gas-phase electron-impact dissociative ionization e + SiCl(NH2)3 → SiCl(NH2)2⁺ + NH2 + 2e by CCSD(T)//ωB97X-D3(BJ) (remark: not checked against measurements) -> thermochemical reaction threshold ΔE(0 K) 10.96 eV
gaseous TeCl, name: tellurium monochloride by ωB97M-V//ωB97X-D3(BJ) -> contribution of tellurium 5p atomic orbitals to the molecular orbital holding the excess electron in the relaxed anion 92 %, contribution of chlorine 3p atomic orbitals to the molecular orbital holding the excess electron in the relaxed anion 7 %, rms radius of the anion orbital holding the extra electron after geometry relaxation 1.8 Å
Nb-doped 2H-WS2 (P63/mmc) with 4.17% of W sites substituted (7.7×10²⁰ cm⁻³), neutral dopants periodically arranged in the layered bulk, cell fixed to the undoped r2SCAN+rVV10 one, spin-orbit interaction omitted by LAK on r²SCAN+rVV10 geometries (remark: not checked against measurements) -> energy of the conduction valley at 0.25 of the way from K to H relative to the band edge (undoped host) 0.163 eV, change on doping in the energy of the conduction valley at 0.25 of the way from K to H relative to the band edge 0.030 eV
gaseous PbBr, name: lead monobromide by ωB97X-D3(BJ) -> energy of zero-point vibrations 0.014 eV, harmonic frequency ωe 227 cm-1
germanium-doped wurtzite AlN (12.5% of the cation sites) with 4.17% compensating cation vacancies, σ = 0, Al40Ge6N48 SQS (one configuration), homogeneous P reversal, wurtzite → h-BN-like → inverted wurtzite by DFT (LDA) (remark: the same calculation in r2SCAN+rVV10 missed its lab check; real films switch at far lower fields) -> intrinsic coercive field from the maximum slope of the switching path, forward 27.0 MV/cm, backward intrinsic coercive field (maximum-slope estimate from the switching path) 25.4 MV/cm
cuprite (Cu2O), diffusion of interstitial Zn, path: the lowest for long-range travel, charge 0 by DD-r²SCAN (remark: a rival form or path lies close; not checked against measurements) -> pressure derivative of the migration barrier, dE_m/dP 2.6 Å3, minimum ∂Em/∂ε_biax over orientations, (001) plane, tensile strain positive -15 meV/%, rate of change of the diffusion barrier with equibiaxial tensile strain in the (001) plane, highest value over orientations 15 meV/%, lower limit over orientations of the slope of hopping barrier versus tensile strain, uniaxial loading along [110] -64 meV/%, max. dE_m/dε over orientations (uniaxial stress ∥ [110], tensile ε > 0) 55 meV/%
β-Si3N4, H_i, +1 charge state, 1 × 10²⁰ defects per cm³, excluding scattering by free carriers, isotropic average by HSE06 (partly with r²SCAN force constants) + T-matrix and Boltzmann transport (remark: the same calculation in r2SCAN missed its lab check on dopants that give free carriers; the defect's scattering is probably a little low; this method makes the pure crystal's conductivity far too high) -> lattice thermal conductivity at 300 K with defect scattering from force-constant changes only (defect mass neglected) 176 W/m-K
gaseous (SiMe2OMe)2O, name: 1,3-dimethoxytetramethyldisiloxane by PBE0-D3(BJ)//ωB97X-D3(BJ) (remark: not checked against measurements; the ion is at best metastable) -> adiabatic EA (anion relaxes to weakly associated fragments) -0.43 eV, VDE (anion optimizes to a loose complex of fragments) 3.90 eV
α-quartz SiO2 [P3221], P on Si's site next to a vacancy of O, net spin 1 μB at charge 0 and 0 μB at charge -1, in a metastable form at charge -1 by DFT-r2SCAN -> total mass-weighted distortion ΔQ (0/-1) 2.65 amu^½ Å, peak atomic displacement for the 0/-1 charge-state pair 0.31 Å
gas-phase dissociation MoCp(CO)3 → Mo(CO)3 + Cp by r²SCAN-D4//ωB97X-D3(BJ) (remark: not checked against measurements) -> 0 K bond dissociation energy 3.69 eV
pristine Mo(110), C atom (in C6H13S; bonded to 2 H and 2 C; one of 4 alike) of reacted HexSH (split into C6H13S (on Mo) and H (on Mo)), θ = 0.89 nm⁻² by r²SCAN on r²SCAN+rVV10 geometries (remark: other products may be lower) -> Bader atomic charge q(C) in the electronic ground state 0.06 e, Bader charge of C with the core hole (hole charge included) -1.09 e, Bader electrons gained by the adsorbate upon core-hole creation (overestimates the charge transfer) 0.40, CLS_max − CLS_min for C 1s over like atoms (initial state) 0.43 eV
WOF4* + Si* → WOF3* + SiF* on Si-terminated tetragonal WSi2(112) by RPBE//rev-vdW-DF2 -> ETS − EIS, with the reactants adsorbed separately as the initial state 0.57 eV